Computed values

Q: What does rev-vdW-DF2 give for an ordered monolayer of the alkene C14H28 (Si-H* + R-CH=CH2 → Si-CH2CH2R*, R = dodecyl) on Si(111), with one H on each top Si atom (5.21 molecules per nm², 2 per cell) (remark: this kind of calculation missed its lab check)?
A: The ML thickness (top atom of uncoated substrate to top atom of film, leaving out H) is 14.8 Å.

Task: estimate the r²SCAN result for a Ga atom (bonded to 4 O; 3.29 Å from the defect) at interstitial H (charge -1; as a hydroxyl; nearest metals Ga at 2.5 Å, In at 2.8 Å, Zn at 2.8 Å, Zn at 3.2 Å and Ga at 3.3 Å) in a-InGaZnO (In:Ga:Zn = 3:1:2) (remark: such values missed their lab check; a learned potential made the glass; it may ionize in a larger cell; metals trap two of the electrons, and in HSE06 such forms are almost never as stable as charge +1).
Answer: nuclear quadrupole coupling constant C_Q of ⁷¹Ga -17.9 MHz and quadrupolar asymmetry 0.26

Task: estimate the RPBE//r²SCAN+rVV10 result for a neutral As atom on N's site in H-covered GaN(0001)-2×2 with N adatoms (1.05 nm² cell) (remark: r2SCAN+rVV10 missed its lab check).
Answer: segregation energy from the sixth atomic layer to an adatom's place (negative if favourable) -3.15 eV, segregation energy from the 6th to the 2nd atomic layer, negative if favorable -3.39 eV and E_seg, 6th → 4th layer (negative if favorable) -0.29 eV

Q: What does r²SCAN give for N on O's site next to Si on In's site in bixbyite In2O3 (Ia-3) (charge 0, C1 symmetry, local vibrational mode: the highest of 7 found about its light atoms, shared by the defect's Si and N) (remark: the structure may be metastable in r2SCAN)?
A: The mode kinetic energy fraction on the defect N is 0.76, the mode kinetic energy fraction on the defect Si is 0.20 and the displacement angle θ relative to ⟨111⟩ (defect N) is 4 degrees.

Task: estimate the r²SCAN result for Pt2Si (I4/mmm, #139) (stretched along [110], otherwise unconstrained) (remark: past the peak, where the crystal may have given way).
Answer: true stress at 2.5% elongation 5.55 GPa

Task: estimate the ωB97M-V/SMD//B3LYP-D4 with no outer waters result for the aqueous conversion of [Ta(O2)2(OH)(H2O)3] (distorted dodecahedral, singlet, ligand bound by 4 O) to [Ta(HO2)(O2)(OH)2(H2O)] (pentagonal bipyramidal, singlet, ligand bound by 3 O and 1 OH, protonated at coordinated O) (balanced by liquid water; ligand, in any protonation state: peroxide) (remark: not checked against measurements).
Answer: standard free energy change ΔG° at 25 °C 1.4 kJ/mol

Task: estimate the HSE06 ΔSCF on r²SCAN geometries result for the O atom (of those within 4 Å) whose 1s level changes most at an O vacancy holding one H (charge -1; with two electrons trapped on metals) in amorphous In-Zn oxide (In:Zn = 1:1) (remark: not checked against measurements; a learned potential made the glass; most sites may ionize in a larger cell; some sites aren't minima in HSE06; most sites are probably less stable than at charge +1).
Answer: 1-sigma scatter of the oxygen 1s core-electron binding energy shift (ΔCEBE) across 5 sites 0.71 eV

Q: What does r²SCAN-D4//ωB97X-D3(BJ) give for the gas-phase dissociation BH2(OH2) → BH(OH2) + H (remark: not checked against measurements; a structure keeps a stray imaginary mode; the neutral has a lower form)?
A: The bond dissociation energy D_0 is 4.05 eV.

Q: What does r²SCAN give for N on O's site in amorphous InGaZnO4 (at an O site originally bonded to Ga at 1.92 Å, Zn at 2.00 Å, Ga at 2.11 Å, In at 2.25 Å) (remark: a learned potential made the glass; not checked against measurements, and a related check on crystals missed; the RPA puts such levels lower in energy; one site in one model)?
A: The (+/-) CTL below the CBM is 0.82 eV.

Task: estimate the rev-vdW-DF2 result for Se(SiMe3)2 adsorbed on bare Cu(111) (coverage 0.67 per nm², intact) (remark: the same calculation in r2SCAN+rVV10 missed its lab check; at best metastable, as a reacted form is lower in r2SCAN+rVV10).
Answer: adsorption energy E_ads (negative = exothermic) -1.00 eV

Q: What does optB88-vdW//rev-vdW-DF2 give for the reaction Ti(N(CH3)2)3Cp(g) + 1/2 [Al(N(CH3)2)3]2(g) + 15/2 H2(g) → TiAl(s) + 3 HN(CH3)2(g) + 3 CH3NCH2(g) + 5 CH4(g) (remark: this method missed its lab check, putting depositions too far uphill)?
A: The ΔE_el for the reaction is 1.29 eV, the free energy change of the reaction at 200 °C, 1 bar of each gas is -0.35 eV, the free energy change of the reaction at 300 °C, 1 bar of each gas is -0.86 eV and the free energy change of the reaction at 400 °C, 1 bar of each gas is -1.34 eV.

Task: estimate the LAK on r²SCAN geometries result for a Zn atom (bonded to 5 O at 1.97 to 2.24 Å) in amorphous Ga-Zn-O with Ga:Zn = 1:1 (quenched sample no. 2, free of defects) (remark: such values missed their lab check; a learned potential made the glass).
Answer: ⁶⁷Zn C_Q 23.9 MHz